Computed values

TaPbS2 (P6_3/mmc)
functional: GGA-PBE
remark: doubtful: it includes the strain energy of another functional's geometry
E_form: -0.91 eV/atom

Ta2MoCo (Fm-3m)
functional: revTPSS
total magnetic moment per atom: 0.25 Bohr magnetons per atom

orthorhombic SiS2 (Ibam)
functional: PBE+D3(BJ)
average electron effective mass: 0.91 m0

B4AsPSb2 (R3m), 1:1 superlattice
functional: LDA
average electron effective mass: 0.32 m0

cinnabar-type HgTe
functional: GGA-PBE
average electron effective mass: 0.49 m0
measured: HgTe (zincblende): electron mass 0.03 m_e (density-of-states)

PdCuSnBi (P3m1)
functional: WC
remark: doubtful: it includes the strain energy of another functional's geometry
E_form: -0.20 eV/atom

YLuO3 (P3m1), 1:1 superlattice
functional: MACE-MPA-0 (machine-learned potential)
bulk modulus: 155 GPa

MoTe2, nanosheet, bilayer, 180° twist, Te on top of Te
functional: HSEsol
EA: 3.74 eV

BiSbSeTe2, sheet, two layers, turned 180°, Te over Se
functional: PBE+D3(BJ)
remark: doubtful
EA: 5.09 eV

In2Ga4AsPSb4 (P3m1), 1:1 superlattice
functional: r²SCAN
remark: doubtful: the gap is so narrow that the bands may be inverted
average electron effective mass: 0.03 m0

TiNbRu4Al2 (P4/mmm), 1 + 1 superlattice
functional: GGA-PBE
volume: 14.5 Å³/atom

Sb3AlAs2P2 (Pm), 2:2 superlattice
functional: MACE-MPA-0 (machine-learned potential)
bulk modulus: 42 GPa

TaCo2Al (P4/mmm)
functional: LDA
remark: doubtful: it includes the strain energy of another functional's geometry
E_form: -0.40 eV/atom

AgCu2Au (P3m1)
functional: PET-OMAD-S (machine-learned potential)
E_form: 0.07 eV/atom

TiWSeS (P3m1)
functional: PET-OMAD-S (machine-learned potential)
bulk modulus: 171 GPa

InS, nanosheet, two monolayers in the same orientation, sulfur above sulfur
functional: HSE
IP: 6.71 eV

MoWRu4Co2 (P-6m2), 1:1 superlattice
functional: r²SCAN
calculated band gap: 0.00 eV

NaAgO (P4/mmm), 2:2 superlattice
functional: r²SCAN
calculated band gap: 0.00 eV

Mo2As2O (R-3m)
functional: LDA
N(E) within ~0.4 eV of E_F: 0.684 states/eV per atom

CoTe2, nanosheet, 2L, θ = 0°, Te aligned over a deeper Te atom
functional: rev-vdW-DF2
calculated band gap: 0.00 eV

Th2N2BrCl (P4mm), 1 + 1 superlattice
functional: PET-MAD-S 1.6 (machine-learned potential)
E_form: -2.39 eV/atom

Cu4O2SeS (P2_1), 2:2 superlattice
functional: MACE-MPA-0 (machine-learned potential)
remark: doubtful
arithmetic mean of the Voigt and Reuss shear moduli: 10.33 GPa
polycrystalline Young's modulus (Hill): 29.78 GPa
ν (Hill average): 0.441
longitudinal wave velocity of the polycrystalline aggregate: 4.182 km s⁻¹
v_t (polycrystal): 1.354 km s⁻¹
Debye temperature derived from elastic moduli: 187.6 K

HfZrTiSnO8 (P2), 1:1 superlattice
functional: GGA-PBEsol
average electron effective mass: 2.92 m0

InGa3As2SbP (Pm), 2 + 2 superlattice
functional: GGA-PBE
remark: doubtful: it includes the strain energy of another functional's geometry
E_form: -0.23 eV/atom